First-principles data

Task: estimate the r2SCAN with the gap of HSE06, with independent particles result for CaAl2S3 (C2/m, No. 12).
Answer: extinction coefficient k of the film at 193 nm 1.40 and film refractive index at 193 nm 2.56

Q: What does r2SCAN with the gap of HSE06, with independent particles give for Ni2MnS3 (P63/mmc, No. 194)?
A: The extinction coefficient k of the film at 193 nm is 1.41 and the film refractive index at 193 nm is 2.39.

Task: estimate the r2SCAN, with independent particles result for BaIr4Be4 (P42/n, No. 86).
Answer: extinction coefficient k of the film at 193 nm 1.61, film refractive index at 193 nm 1.61 and absorber thickness for OD = 3 at λ = 193 nm 67 nm

Q: What does r2SCAN, with independent particles give for WFe2B2 (Cmmm, No. 65)?
A: The extinction coefficient k of the film at 193 nm is 2.41, the film refractive index at 193 nm is 1.84 and the absorber thickness for OD = 3 at λ = 193 nm is 44 nm.

Task: estimate the r2SCAN+rVV10, with independent particles result for Hg3In6P5S4 (I-4m2, No. 119).
Answer: extinction coefficient k of the film at 193 nm 2.12, film refractive index at 193 nm 1.63 and absorber thickness for OD = 3 at λ = 193 nm 51 nm

Task: estimate the r2SCAN+rVV10 with the gap of HSE06, with independent particles result for Hg3As4O8 (P2/c).
Answer: extinction coefficient k of the film at 193 nm 1.00 and film refractive index at 193 nm 2.15

Task: estimate the r2SCAN with the gap of HSE06, with independent particles result for Ba16ScGa7Nb8O48 (Fm-3m, No. 225).
Answer: extinction coefficient k of the film at 193 nm 1.18 and film refractive index at 193 nm 2.13

Task: estimate the r2SCAN, with independent particles result for TaIr2B2 (Cc, No. 9).
Answer: extinction coefficient k of the film at 193 nm 2.21, film refractive index at 193 nm 2.17 and absorber thickness for OD = 3 at λ = 193 nm 47 nm

Q: What does r2SCAN with the gap of HSE06, with independent particles give for olivine-type Mn2SiS4 (Pnma)?
A: The extinction coefficient k of the film at 193 nm is 1.30 and the film refractive index at 193 nm is 2.69.

Q: What does r2SCAN+rVV10, with independent particles give for BiInS2 (C2/m, No. 12)?
A: The extinction coefficient k of the film at 193 nm is 1.69 and the film refractive index at 193 nm is 1.85.

Task: estimate the r2SCAN+rVV10 with the gap of HSE06, with independent particles result for Ag2Cu4Ta2TeSe7 (Cm, No. 8).
Answer: extinction coefficient k of the film at 193 nm 1.29

Q: What does r2SCAN+U with the gap of HSE06, with independent particles give for CuTaO3 (C2/m, No. 12)?
A: The extinction coefficient k of the film at 193 nm is 1.23 and the film refractive index at 193 nm is 2.53.